First-principles data

According to HSE12s, Fe3CoSi4 (R3, #146) has a density of states within about 0.2 eV of the Fermi level of 0.243 states/eV per atom, a spin polarisation near the Fermi level of -22.46 % and a largest spin moment on one atom of 2.648 μB.
At the rev-vdW-DF2 level, YRu2Li3 (P6/mmm, #191) shows a density of states within about 0.2 eV of the Fermi level of 0.796 states/eV per atom, a spin polarisation near the Fermi level of -12.17 % and a largest spin moment on one atom of 0.326 μB.
At the r²SCAN level, Sc4ZnCdGa2 (P4/mmm, #123) shows a density of states within about 0.2 eV of the Fermi level of 0.640 states/eV per atom.
At the WC level, Ti2NiSi2 (P4/mbm, #127) shows a density of states within about 0.2 eV of the Fermi level of 0.590 states/eV per atom.
According to N12, Ca2Ni6SiC (R-3m, #166) has a density of states within about 0.2 eV of the Fermi level of 0.529 states/eV per atom.
At the r²SCAN level, Ni5Ge (C2/m, #12) (-1% biaxial strain in the (100) plane) shows a density of states within about 0.2 eV of the Fermi level of 0.930 states/eV per atom, a spin polarisation near the Fermi level of -53.49 %, a largest spin moment on one atom of 0.441 μB, an energy relative to the unstrained cell of 2.338 meV/atom and a mean in-plane stress, positive in tension of -3.634 GPa.
At the TM level, LaTaSbO6 (P312, #149) shows a density of states within about 0.2 eV of the Fermi level of 0.446 states/eV per atom.
At the WC level, CoPtAl2 (P21, #4) shows a density of states within about 0.2 eV of the Fermi level of 0.685 states/eV per atom, a spin polarisation near the Fermi level of -16.84 % and a largest spin moment on one atom of 0.468 μB.
According to r²SCAN, Co2MgSi (Fm-3m, #225) has a density of states within about 0.2 eV of the Fermi level of 0.432 states/eV per atom, a mean Fermi velocity of 2.837 10⁵ m/s, a shear modulus (Hill average) of 110.3 GPa, a Young's modulus (Hill average) of 276.8 GPa, an elastic constant C11 of 312.1 GPa and an elastic constant C12 of 125.2 GPa.
According to N12, Zr2MgN (Cmcm, #63) has a density of states within about 0.2 eV of the Fermi level of 0.521 states/eV per atom.
At the LDA level, Co2AuSn4 (R-3m, #166) (at 10 GPa) shows a density of states within about 0.2 eV of the Fermi level of 0.459 states/eV per atom.
According to HSE06, MgHf2N (R3m, #160) has a density of states within about 0.2 eV of the Fermi level of 0.377 states/eV per atom and a mean Fermi velocity of 5.303 10⁵ m/s.
According to MGGAC, ZrIr6Al (P4/mmm) (-2% uniaxial strain along [001]) has a density of states within about 0.2 eV of the Fermi level of 0.719 states/eV per atom.
According to PBEsol, NiCu6Ge (P-6m2) has a density of states within about 0.2 eV of the Fermi level of 0.353 states/eV per atom.
At the AM05 level, Y3Sc3RhPbSi (P-6, #174) (-1.2% biaxial strain in the (0001) plane) (remark: doubtful: the average over energy may be far from the value at the Fermi level itself, and can even change the other way) shows a density of states within about 0.2 eV of the Fermi level of 1.058 states/eV per atom.
According to SG4, YGaSnSi (P4/mmm, #123) (+3% biaxial strain in the (110) plane, other dimensions held) has a density of states within about 0.2 eV of the Fermi level of 0.423 states/eV per atom, an energy relative to the unstrained cell of 17.75 meV/atom and a mean in-plane stress, positive in tension of 4.532 GPa.
At the AM05 level, Co2Ga2Ge (P-3m1) shows a density of states within about 0.2 eV of the Fermi level of 0.655 states/eV per atom.
At the r²SCAN level, ReIr8 (I4/mmm, #139) shows a density of states within about 0.2 eV of the Fermi level of 0.688 states/eV per atom, a shear modulus (Hill average) of 242.2 GPa, a Young's modulus (Hill average) of 598.9 GPa, an elastic constant C11 of 718.7 GPa, an elastic constant C12 of 160.3 GPa and an elastic constant C13 of 252.7 GPa.
At the rMS-RPBEl level, CuGaTe2 (Pm, #6) (-0.8% biaxial strain in the (001) plane) shows a density of states within about 0.2 eV of the Fermi level of 0.043 states/eV per atom.
According to AM05, Hf2Zr6ON (Fm-3m, #225) has a density of states within about 0.2 eV of the Fermi level of 0.789 states/eV per atom.
At the HSE06 level, NpH2 (Fm-3m, #225) (+2.4% biaxial strain in the (001) plane) (remark: not the ground state) shows a density of states within about 0.2 eV of the Fermi level of 0.387 states/eV per atom, a spin polarisation near the Fermi level of 48.08 % and a largest spin moment on one atom of 2.939 μB.
According to r²SCAN, CoPd5 (Cmmm, #65) (at 2.5 GPa) (remark: doubtful) has a density of states within about 0.2 eV of the Fermi level of 0.953 states/eV per atom.
At the r²SCAN level, HfTa4W5 (P4/mmm, #123) (+1.2% shear strain between [100] and [001]) shows a density of states within about 0.2 eV of the Fermi level of 0.885 states/eV per atom, an energy relative to the unstrained cell of 0.541 meV/atom and a shear stress of 0.834 GPa.
At the PBEsol level, MoNiAg2Al6 (Amm2, #38) (-1% uniaxial strain along [100]) shows a density of states within about 0.2 eV of the Fermi level of 0.337 states/eV per atom, an energy relative to the unstrained cell of 0.464 meV/atom and a uniaxial stress, positive in tension of -1.177 GPa.
At the r²SCAN level, Co2Ni3Al3 (P4/mmm, #123) shows a density of states within about 0.2 eV of the Fermi level of 0.873 states/eV per atom.
According to TASK, PbBiTe3 (P21/m, #11) (on the lattice of GeBiTe3) has a density of states within about 0.2 eV of the Fermi level of 0.444 states/eV per atom.
At the LDA level, ReVS4 (R3m, #160) shows a density of states within about 0.2 eV of the Fermi level of 0.862 states/eV per atom.
At the LDA level, TaMoCo5Rh (P4/mmm, #123) shows a density of states within about 0.2 eV of the Fermi level of 0.972 states/eV per atom.
According to r2SCAN+SOC, FePt4Pd3 (I4/mmm) has a density of states within about 0.2 eV of the Fermi level of 0.850 states/eV per atom, a largest spin moment on one atom of 3.474 μB and a largest orbital moment on one atom, in size of 0.067 μB.
At the BEEF-vdW level, ZnAg7 (Fm-3m, #225) shows a density of states within about 0.2 eV of the Fermi level of 0.318 states/eV per atom.
According to HSE06, Ti2WAl2 (C2/m, #12) (-2.4% biaxial strain in the (001) plane) has a density of states within about 0.2 eV of the Fermi level of 0.456 states/eV per atom, an energy relative to the unstrained cell of 17.55 meV/atom and a mean in-plane stress, positive in tension of -7.183 GPa.
According to r²SCAN, CrTi2HfN4 (R3m, #160) (at 8 GPa) has a density of states within about 0.2 eV of the Fermi level of 0.295 states/eV per atom, a spin polarisation near the Fermi level of -16.43 % and a largest spin moment on one atom of 2.550 μB.